First-principles data

PtSeO4 in I-4 by DFT (PBEsol) => elastic constant C$_{44}$ 21.13 GPa, ν (Hill average) 0.237, longitudinal acoustic velocity (polycrystalline average) 3.689 km/s, polycrystalline shear wave velocity 2.164 km/s, θ$_D$^el 299.2 K